According to PET-OMat-S (machine-learned potential), ScB3N4 (P-43m, #215) (ordered P-42m structure) (remark: doubtful: a label or description may not fit the structure that was computed) has an energy relative to the ordered P-43m structure of -0.001 meV/atom.